* surface reaction IrF₆_ads → IrF₅_ads + F_ads on single-crystal Ir(100): rev-vdW-DF2 (remark: this method missed its lab check) intrinsic activation energy of the surface step, from the adsorbed reactant 0.07 eV, ETS − E(gas-phase reactant) -2.32 eV